Simulation summary

Formula, Space group, Functional, Remark, Energy relative to the composition-weighted average of GaAs and AlAs in their F-43m forms [meV atom⁻¹]
CuAu-ordered AlGaAs2, P-4m2, HSE06, doubtful: it includes the strain energy of another functional's geometry, 2.649